Computed values

## triclinic AlSO4F(110) surface [P-1, No. 2]
r²SCAN results
surface energy: 0.6 J/m2

## monoclinic Cd2HgBaGeS6 [Cc, No. 9]
HSE results
computed band gap: 2.7 eV

## triclinic La12CuIr5O36 (lanthanum copper iridium oxide) [P-1, No. 2]
r²SCAN results
remark: the magnetic order is undecided
largest atomic moment: 1.06 μB
magnetisation: 0.00 T
size of the spin polarisation at Fermi level: 0.00 %
lead of parallel spins over the best other order: -8 meV per magnetic atom

## double perovskite RhCuLa2O6
r²SCAN results
magnetic moment: 0.2 μB/atom

## YbGaAlSe2S2 [P4]
a fit to the RPA's screening (on r²SCAN's bands) results
inverse range of the screening: 1.24 Å⁻¹

## chalcopyrite MgSiAs2
r²SCANh results
magnetic moment: 0.0 μB/atom

## triclinic MgMnO4 (magnesium manganese oxide) [P-1, No. 2]
r²SCAN results
formation energy: -1.9 eV/atom

## orthorhombic PdAu2O4 (palladium gold oxide) [Fddd, No. 70], (001) facet
r²SCAN results
work function: 6.0 eV